| Formula | Symmetry | Case | Theory | Remark | Substitutional energy [eV] |
|---|---|---|---|---|---|
| VMo4 | R-3m, #166 | substitutional Zr on the vanadium site, substituted fraction x = 1/7 | PET-MAD-S 1.6 (machine-learned potential) | - | 0.56 |
| In8P4As3Sb | P3m1 | Ge substituting for As (site 3 of 3), 1 in 9 | DFT (LDA) | doubtful: it includes the strain energy of another functional's geometry | 1.02 |
| GeAs2Te4 | R-3m, #166 | substitutional Sb on the Ge site, substituted fraction x = 1/4 | rVV10 | - | 0.39 |
| InTe | Fm-3m, #225 | substitutional Na on the In site, substituted fraction x = 1/16 | PET-OMAD-S (machine-learned potential) | - | -0.93 |
| PbB2Se4 | I422 | Bi substituting for Se, 1 in 16 | DFT-HSE06 | doubtful: it includes the strain energy of another functional's geometry | 2.70 |
| wurtzite-stannite Cu2CdSnS4 | - | substitutional Bi on the Cd site, substituted fraction x = 1/4 | vdW-DF2 | doubtful: it includes the strain energy of another functional's geometry | 1.59 |
| CuGaCl2I2 | P1 | Te substituting for Cl (site 1 of 2), 1 in 12 | DFT-HSE06 | - | 2.03 |
| RbBr2Cl | P-1 | Se substituting for Br (4-fold site), 1 in 12 | DFT-PBEsol | - | 1.36 |
| CdZn3S2Se2 | Cm, #8 | substitutional Cu on the Cd site, substituted fraction x = 1/4 | r2SCAN+rVV10+SOC | doubtful: it includes the strain energy of another functional's geometry | 1.52 |
| Ti3TaGa2C2 | P3m1 | Cl substituting for C (next to 6 Ti), 1 in 8 | MACE-MPA-0 (machine-learned potential) | - | 1.97 |
| AgIn5Te8 | P-42m, #111 | substitutional I on the Te site (next to 1 Ag and 2 In), substituted fraction x = 1/16 | DFT-r2SCAN | - | 0.32 |
| sulphotsumoite (Bi3Te2S) | - | substitutional Au on the Bi site (next to 3 S), substituted fraction x = 1/18 | rVV10 | - | 1.59 |